First-principles data

crystal, space group, method, rigidity modulus [GPa], Young's modulus of elasticity [GPa]
ordered ScHf0.75Zr0.25Fe4, "P-43m, #215", r²SCAN, 84, 209
Ni3ZnGa2, P-3m1, r²SCAN, 47, 129
BiCu2O4, "I4_1/a, #88", PBEsol, 42, 116
Mn2GeS4, "I-4, #82", r²SCAN, 20, 52
Ru5Al8, "I4/mmm, #139", r²SCAN, 121, 301
La16ThScZn18Si18, "P-6, #174", r²SCAN, 61, 147
Mg9Be, "Pmmn, #59", r²SCAN, 18, 47
Sr10Sb2Te7, "Cmcm, #63", r2SCAN+rVV10, 16, 41